Simulation summary

transition-state theory on rev-vdW-DF2//r2SCAN+rVV10 (no better than guessing on published processes) gives the initial uptake of (1,3-cyclohexadiene)(methylcyclopentadienyl)iridium with no inhibitor on bare Cu(111) vs. methylated a-SiO2 as a SiOCH model (2.8 nm⁻² Si-CH3, 1.4 nm⁻² OH) (precursor partial pressure 10 Pa) (remark: this method missed its lab check on sticking probabilities; first steps on ideal surfaces, not a film's selectivity; one patch of a glass that a learned potential made; the slab may have a lower form; this approach missed its lab check on selectivity) a log10 of the uptake rate ratio of Cu(111) to SiOCH at 150 °C of 7.4, a log10 of the uptake rate ratio of Cu(111) to SiOCH at 250 °C of 4.4 and a log10 of the uptake rate ratio of Cu(111) to SiOCH at 350 °C of 3.5.